DFT results

PBEsol on HSE06 geometries gives an O vacancy (charge +2; 3.0 Å into the orthorhombic Hf0.5Zr0.5O2 from the interface; nearest its centre are O at 2.2 Å, O at 2.2 Å and Hf at 2.3 Å) in a stack of orthorhombic Hf0.5Zr0.5O2(100) on amorphous SiO2 (remark: atoms' shifts narrowly missed their lab check; one small model of the interface; the alloy is an ordered stand-in) an initial-state O 1s binding energy shift due to the defect, for a single atom 3.3 Å from the defect centre of 0.46 eV, an initial-state O 1s binding energy shift due to the defect, for a single atom 3.5 Å from the defect centre of 0.23 eV, an initial-state O 1s binding energy shift due to the defect, for a single atom 3.6 Å from the defect centre of 0.46 eV, an initial-state Zr 3d binding energy shift due to the defect, for a single atom 3.6 Å from the defect centre of 0.49 eV and an initial-state O 1s binding energy shift due to the defect, for a single atom 3.7 Å from the defect centre of 0.16 eV.